Computed values

r²SCAN gives Ca4LaBiTa2O12 [P21] an energy of formation of -3.13 eV per atom.

r²SCAN+rVV10 gives Hf3Sn5S12 [Pm] a shear modulus of 21 GPa and a Young's modulus of 51 GPa.

r²SCAN predicts that the (112) surface of tetragonal Hf₂Ni₂Sn [No. 136] (spin-paired calculation) has a surface energy of 1.91 J/m².

HSE06+D3 gives triclinic BONH₂ [No. 2] a volume of 8.3 Å³ per atom.